First-principles data

At the r2SCAN ΔSCF level, amorphous In-Ga-Zn-O (In:Ga:Zn = 5:1:6) (pristine, quenched model 6) (remark: such values missed their lab check; a learned potential made the glass) shows a change in the mean binding-energy difference O 1s less In 3d (relative to crystalline In2O3) of 0.01 eV, a change in the mean binding-energy difference O 1s less Ga 2p (relative to crystalline β-Ga2O3) of -0.40 eV and a change in the mean binding-energy difference O 1s less Zn 2p (relative to crystalline ZnO) of -0.39 eV.

At the LAK ΔSCF on r2SCAN geometries level, amorphous In-Ga-Zn-O (In:Ga:Zn = 2:3:1) (pristine, quenched model 3) (remark: such values missed their lab check; a learned potential made the glass) shows a change in the mean binding-energy difference O 1s less In 3d (relative to crystalline In2O3) of 0.20 eV, a change in the mean binding-energy difference O 1s less Ga 2p (relative to crystalline β-Ga2O3) of -0.22 eV and a change in the mean binding-energy difference O 1s less Zn 2p (relative to crystalline ZnO) of -0.36 eV.